Computed values

bare Mo(110), surface Mo atom (bonded to 10 Mo, and to C and Pt of the adsorbate; 0.1 Å above the adsorbate-free surface's top heavy atom; one of 2 alike) beside the adsorbed product of the step Pt(MeCp)Me3 → Pt(MeCp)Me2* + Me*, coverage 0.89 per nm² by r2SCAN+rVV10 (remark: the product may have lower forms) => min. Mo-Mo bond distance 2.64 Å, longest Mo–Mo bond length 3.17 Å, bond length between surface Mo and adsorbate C 2.34 Å, bond length between surface Mo and adsorbate Pt 2.68 Å